Calculated properties

With r²SCAN, we obtain for Pt3In7 [Im-3m] an absorption of a small sphere in water (400 to 700 nm) of 13 μm²/μm³ and an absorption of a small sphere in water (700 to 1350 nm) of 4.6 μm²/μm³. Calculations on Sr4PdAg3 [Pmm2] with r²SCAN yield an absorption of a small sphere in water (400 to 700 nm) of 37 μm²/μm³ and an absorption of a small sphere in water (700 to 1350 nm) of 8.4 μm²/μm³. Calculations on MnCu7 [Fm-3m] with r²SCAN yield an absorption of a small sphere in water (400 to 700 nm) of 19 μm²/μm³ and an absorption of a small sphere in water (700 to 1350 nm) of 3.1 μm²/μm³. Calculations on yuanjiangite (AuSn) with r²SCAN yield an absorption of a small sphere in water (400 to 700 nm) of 11 μm²/μm³ and an absorption of a small sphere in water (700 to 1350 nm) of 2.5 μm²/μm³. Calculations on Y4ZnAl3 [P4/mmm] with r²SCAN yield an absorption of a small sphere in water (400 to 700 nm) of 13 μm²/μm³ and an absorption of a small sphere in water (700 to 1350 nm) of 2.9 μm²/μm³. With r²SCAN, we obtain for Y2CuIn3 [P3m1] an absorption of a small sphere in water (400 to 700 nm) of 13 μm²/μm³ and an absorption of a small sphere in water (700 to 1350 nm) of 3.4 μm²/μm³. With r²SCAN, we obtain for LuCuSn [P63mc] an absorption of a small sphere in water (400 to 700 nm) of 12 μm²/μm³ and an absorption of a small sphere in water (700 to 1350 nm) of 2.6 μm²/μm³. With r²SCAN, we obtain for BaRhPdSn2 [P4/nmm] an absorption of a small sphere in water (400 to 700 nm) of 29 μm²/μm³ and an absorption of a small sphere in water (700 to 1350 nm) of 5.2 μm²/μm³. With r²SCAN, we obtain for Ca2Ir4Ga3Al [P-4m2] an absorption of a small sphere in water (400 to 700 nm) of 16 μm²/μm³ and an absorption of a small sphere in water (700 to 1350 nm) of 5.3 μm²/μm³. Calculations on Ca2MgPt2Ga3 [Cm] with r²SCAN yield an absorption of a small sphere in water (400 to 700 nm) of 21 μm²/μm³ and an absorption of a small sphere in water (700 to 1350 nm) of 5.5 μm²/μm³. With r²SCAN, we obtain for Ca4Ni2Ga3 [C2/m] an absorption of a small sphere in water (400 to 700 nm) of 27 μm²/μm³ and an absorption of a small sphere in water (700 to 1350 nm) of 6.0 μm²/μm³. Calculations on Ta7In [Cmmm] with r²SCAN yield an absorption of a small sphere in water (400 to 700 nm) of 14 μm²/μm³ and an absorption of a small sphere in water (700 to 1350 nm) of 4.6 μm²/μm³. Calculations on Au8Ge2Bi [C2/m] with r²SCAN yield an absorption of a small sphere in water (400 to 700 nm) of 15 μm²/μm³ and an absorption of a small sphere in water (700 to 1350 nm) of 3.1 μm²/μm³. With r²SCAN, we obtain for GaHfTe [P4/nmm] an absorption of a small sphere in water (400 to 700 nm) of 11 μm²/μm³ and an absorption of a small sphere in water (700 to 1350 nm) of 9.7 μm²/μm³. With r²SCAN, we obtain for ScIr5P [P4/mmm] an absorption of a small sphere in water (400 to 700 nm) of 11 μm²/μm³ and an absorption of a small sphere in water (700 to 1350 nm) of 4.5 μm²/μm³. Calculations on CaAg10Ga2 [Fmmm] with r²SCAN yield an absorption of a small sphere in water (400 to 700 nm) of 22 μm²/μm³ and an absorption of a small sphere in water (700 to 1350 nm) of 2.4 μm²/μm³.